Simulation summary

According to MACE-MPA-0 (machine-learned potential), Sr₂IrCuC (space group P4/mmm, No. 123) has a min. optical phonon freq. at Γ (imag. as negative) of 46.44 1/cm.
As measured, GaN (P63mc) has a thermal conductivity of 2 W/(cm K) (single crystal, 1e+18 carriers per cm³, in the basal plane, 298 K, n-type, laser flash) and a thermal conductivity of 2 W/(cm K) (single crystal, 1e+18 carriers per cm³, along c, 298 K, n-type, laser flash). As measured, unstrained GaN (P63mc) has a thermal conductivity of 2 W/(cm K) (approximate). At the DFT (r2SCAN) level, wurtzite GaN (space group P63mc) (+3% shear strain between [0001] and [1-100]) shows a min. optical phonon freq. at Γ (imag. as negative) of 136.6 1/cm, a direction-averaged lattice contribution to the thermal conductivity at room temperature of 228.3 W/(m K), an in-plane (⊥ c) lattice thermal conductivity at room temperature of 232.5 W/(m K), a c-axis phonon thermal conductivity κ_ph at room temperature of 219.9 W/(m K) and a lattice thermal conductivity (κ_xx + κ_yy + κ_zz)/3 at room temperature with one isotope per element of 318.0 W/(m K).
At the hybrid DFT (HSE06) level, CaMo2O5 (space group P21/m) (+3% biaxial strain in the (100) plane) (remark: doubtful: the cell isn't fully relaxed) shows a calculated band-gap energy of 0.21 eV.
According to hybrid DFT (HSE06), LiZrRuSb (space group F-43m) has a calculated direct gap E_g,dir of 2.423 eV.
At the r2SCAN+D3(BJ) level, Mo₃S₄SeTe (space group Cm, No. 8) shows a calculated direct gap E_g,dir of 1.506 eV.
At the DFT (r2SCAN) level, HfRuRh₂B (space group P4/mmm, No. 123) shows a mass density of 12.03 g/cm³, a nearest-neighbor distance averaged over all atoms of 2.212 angstrom, a lattice constant a of 4.077 angstrom, a c of 4.122 angstrom and a Hf-site bond length averaged over the 12 nearest neighbours of 2.893 angstrom.
According to hybrid DFT (HSE06), BaSr₂In₃Sn₃H₃ (space group R3, No. 146) has a calculated direct gap E_g,dir of 1.026 eV.
According to DFT-PBEsol, CuAg₃In (space group Cm, No. 8) has a bulk modulus of 113 GPa.